Computed values

* wurtzite-type GaN with yttrium substituted on 8.33% of the cation sites, (0001) film at +2% biaxial strain, one quasi-random Ga44Y4N48 cell, uniform polarization reversal through the layered hexagonal structure: r²SCAN ferroelectric polarization P_s along c, half of the total reversal 2P_s 118.7 μC cm⁻²
* wurtzite-type Al₀.₇₅Sc₀.₂₅N with yttrium substituted on 16.7% of the cation sites, (0001) film at +3% biaxial strain, one quasi-random Al28Sc12Y8N48 cell, uniform polarization reversal through the layered hexagonal structure: PBEsol ferroelectric polarization P_s along c, half of the total reversal 2P_s 72.5 μC cm⁻²
* wurtzite GaN with Sc on 33.3% of the cation sites, with the dopants filling whole columns along c, stress-free, Ga32Sc16N48 cell, uniform polarization reversal through the layered hexagonal structure: PBEsol ferroelectric polarization P_s along c, half of the total reversal 2P_s 116.6 μC cm⁻²
* wurtzite Al0.83Sc0.17N with Y on 8.33% of the cation sites, stress-free, one quasi-random Al36Sc8Y4N48 cell, uniform polarization reversal through the layered hexagonal structure: LDA ferroelectric polarization P_s along c, half of the total reversal 2P_s 114.7 μC cm⁻²
* wurtzite GaN with B on 20.8% of the cation sites, stress-free, one quasi-random Ga38B10N48 cell, uniform polarization reversal through the layered hexagonal structure: r²SCAN ferroelectric polarization P_s along c, half of the total reversal 2P_s 142.1 μC cm⁻²
* wurtzite-type AlN with scandium substituted on 16.7% of the cation sites, (0001) film at -3% biaxial strain, one quasi-random Al40Sc8N48 cell, uniform polarization reversal through the layered hexagonal structure: LDA ferroelectric polarization P_s along c, half of the total reversal 2P_s 141.4 μC cm⁻²
* wurtzite-type ZnO with magnesium substituted on 33.3% of the cation sites, (0001) film at +2% biaxial strain, one quasi-random Zn32Mg16O48 cell, uniform polarization reversal through the layered hexagonal structure: r²SCAN ferroelectric polarization P_s along c, half of the total reversal 2P_s 73.1 μC cm⁻²
* wurtzite AlN with B on 16.7% of the cation sites, (0001) film at 0% biaxial strain, one quasi-random Al40B8N48 cell, uniform polarization reversal through the layered hexagonal structure: PBEsol ferroelectric polarization P_s along c, half of the total reversal 2P_s 142.2 μC cm⁻²
* wurtzite-type Ga₀.₇₅Sc₀.₂₅N with gadolinium substituted on 16.7% of the cation sites, stress-free, one quasi-random Ga28Sc12Gd8N48 cell, uniform polarization reversal through the layered hexagonal structure: LDA ferroelectric polarization P_s along c, half of the total reversal 2P_s 105.6 μC cm⁻²
* wurtzite Al0.75Sc0.25N with Ga on 16.7% of the cation sites, (0001) film at 0% biaxial strain, one quasi-random Al28Sc12Ga8N48 cell, uniform polarization reversal through the layered hexagonal structure: r²SCAN+rVV10 ferroelectric polarization P_s along c, half of the total reversal 2P_s 119.2 μC cm⁻², mean distance moved by the anions relative to the cations 1.130 angstrom, effective charge per anion over the polarization reversal path -3.00 e
* wurtzite-type AlN with scandium substituted on 33.3% of the cation sites, (0001) film at +2% biaxial strain, one quasi-random Al32Sc16N48 cell, uniform polarization reversal through the layered hexagonal structure: LDA ferroelectric polarization P_s along c, half of the total reversal 2P_s 89.6 μC cm⁻²
* wurtzite GaN with B on 6.25% of the cation sites, stress-free, one quasi-random Ga45B3N48 cell, uniform polarization reversal through the layered hexagonal structure: r²SCAN+rVV10 ferroelectric polarization P_s along c, half of the total reversal 2P_s 137.6 μC cm⁻², mean distance moved by the anions relative to the cations 1.262 angstrom, effective charge per anion over the polarization reversal path -2.97 e
* wurtzite-type Al₀.₇₅Sc₀.₂₅N with yttrium substituted on 16.7% of the cation sites, stress-free, one quasi-random Al28Sc12Y8N48 cell, uniform polarization reversal through the layered hexagonal structure: PBEsol ferroelectric polarization P_s along c, half of the total reversal 2P_s 98.0 μC cm⁻²
* wurtzite-type AlN with scandium on 41.7% of the cation sites, filling adjoining basal planes sequentially, stress-free, Al28Sc20N48 cell, uniform polarization reversal through the layered hexagonal structure: PBEsol ferroelectric polarization P_s along c, half of the total reversal 2P_s 113.2 μC cm⁻²
* wurtzite-type GaN with scandium substituted on 8.33% of the cation sites, (0001) film at -1% biaxial strain, one quasi-random Ga44Sc4N48 cell, uniform polarization reversal through the layered hexagonal structure: r²SCAN+rVV10 ferroelectric polarization P_s along c, half of the total reversal 2P_s 134.6 μC cm⁻², mean distance moved by the anions relative to the cations 1.300 angstrom, effective charge per anion over the polarization reversal path -2.94 e
* wurtzite-type AlN with boron substituted on 4.17% of the cation sites, (0001) film at 0% biaxial strain, one quasi-random Al46B2N48 cell, uniform polarization reversal through the layered hexagonal structure: LDA ferroelectric polarization P_s along c, half of the total reversal 2P_s 138.2 μC cm⁻²
* wurtzite-type Al₀.₆₇Sc₀.₃₃N with yttrium substituted on 2.08% of the cation sites, stress-free, one quasi-random Al31Sc16YN48 cell, uniform polarization reversal through the layered hexagonal structure: PBEsol ferroelectric polarization P_s along c, half of the total reversal 2P_s 106.5 μC cm⁻²
* wurtzite-type ZnO with magnesium on 25% of the cation sites, filling adjoining basal planes sequentially, stress-free, Zn36Mg12O48 cell, uniform polarization reversal through the layered hexagonal structure: LDA ferroelectric polarization P_s along c, half of the total reversal 2P_s 84.9 μC cm⁻²
* Pca2_1 ZrO₂:La with 6.25% La on the cation sublattice and 1.56% compensating plus 1.56% uncompensated V_O on the O sublattice, stress-free, one quasi-random Zr30La2O62 cell, uniform polarization reversal with oxygen crossing the cation planes, through Pbcm: r²SCAN+rVV10 (remark: not checked against measurements; an electronic state is unsure) ferroelectric polarization P_s along c, half of the total reversal 2P_s 69.2 μC cm⁻²
* polar orthorhombic Hf₀.₅Zr₀.₅O₂ (space group Pca2₁), stress-free, one quasi-random Hf16Zr16O64 cell, uniform polarization reversal with the polar and spacer layers swapping roles: PBEsol (remark: not checked against measurements) ferroelectric polarization P_s along c, half of the total reversal 2P_s 54.5 μC cm⁻²
* wurtzite Al0.83Sc0.17N with Ga on 8.33% of the cation sites, stress-free, one quasi-random Al36Sc8Ga4N48 cell, uniform polarization reversal through the layered hexagonal structure: r²SCAN ferroelectric polarization P_s along c, half of the total reversal 2P_s 124.2 μC cm⁻²
* wurtzite-type Al₀.₇₅Sc₀.₂₅N with yttrium substituted on 8.33% of the cation sites, (0001) film at -2% biaxial strain, one quasi-random Al32Sc12Y4N48 cell, uniform polarization reversal through the layered hexagonal structure: PBEsol ferroelectric polarization P_s along c, half of the total reversal 2P_s 120.0 μC cm⁻²
* wurtzite-type AlN with gallium substituted on 83.3% of the cation sites, stress-free, one quasi-random Ga40Al8N48 cell, uniform polarization reversal through the layered hexagonal structure: LDA ferroelectric polarization P_s along c, half of the total reversal 2P_s 137.0 μC cm⁻²
* w-Al₀.₆₇Sc₀.₃₃N with mutually compensating cation and nitrogen vacancies (2.08% and 2.08% of the respective sublattices), stress-free, one quasi-random Al31Sc16N47 cell, uniform polarization reversal through the layered hexagonal structure: LDA ferroelectric polarization P_s along c, half of the total reversal 2P_s 93.9 μC cm⁻²
* wurtzite-type GaN with gadolinium substituted on 16.7% of the cation sites, (0001) film at -2% biaxial strain, one quasi-random Ga40Gd8N48 cell, uniform polarization reversal through the layered hexagonal structure: r²SCAN ferroelectric polarization P_s along c, half of the total reversal 2P_s 129.2 μC cm⁻²
* w-AlN with 12.5% O on the anion sublattice and 4.17% compensating vacancies on the cation sublattice, stress-free, Al46N42O6 cell, uniform polarization reversal through the layered hexagonal structure: r²SCAN ferroelectric polarization P_s along c, half of the total reversal 2P_s 126.8 μC cm⁻²
* B-substituted wurtzite AlN (8.33% of all cation sites) with substitution limited to every second c-plane cation layer, stress-free, Al44B4N48 cell, uniform polarization reversal through the layered hexagonal structure: r²SCAN+rVV10 ferroelectric polarization P_s along c, half of the total reversal 2P_s 139.2 μC cm⁻², mean distance moved by the anions relative to the cations 1.164 angstrom, effective charge per anion over the polarization reversal path -2.97 e
* wurtzite-type Al₀.₆₇Sc₀.₃₃N with gallium substituted on 8.33% of the cation sites, stress-free, one quasi-random Al28Sc16Ga4N48 cell, uniform polarization reversal through the layered hexagonal structure: r²SCAN ferroelectric polarization P_s along c, half of the total reversal 2P_s 112.3 μC cm⁻²
* wurtzite-type AlN with gadolinium substituted on 41.7% of the cation sites, stress-free, one quasi-random Al28Gd20N48 cell, uniform polarization reversal through the layered hexagonal structure: LDA ferroelectric polarization P_s along c, half of the total reversal 2P_s 102.6 μC cm⁻²
* wurtzite GaN with Y on 16.7% of the cation sites, (0001) film at -3% biaxial strain, one quasi-random Ga40Y8N48 cell, uniform polarization reversal through the layered hexagonal structure: r²SCAN+rVV10 ferroelectric polarization P_s along c, half of the total reversal 2P_s 135.1 μC cm⁻², mean distance moved by the anions relative to the cations 1.382 angstrom, effective charge per anion over the polarization reversal path -2.88 e
* wurtzite-type Ga₀.₇₅Sc₀.₂₅N with aluminum substituted on 33.3% of the cation sites, stress-free, one quasi-random Ga20Al16Sc12N48 cell, uniform polarization reversal through the layered hexagonal structure: r²SCAN ferroelectric polarization P_s along c, half of the total reversal 2P_s 119.9 μC cm⁻²
* wurtzite-type Ga₀.₇₅Sc₀.₂₅N with yttrium substituted on 8.33% of the cation sites, stress-free, one quasi-random Ga32Sc12Y4N48 cell, uniform polarization reversal through the layered hexagonal structure: r²SCAN+rVV10 ferroelectric polarization P_s along c, half of the total reversal 2P_s 112.8 μC cm⁻², mean distance moved by the anions relative to the cations 1.164 angstrom, effective charge per anion over the polarization reversal path -3.02 e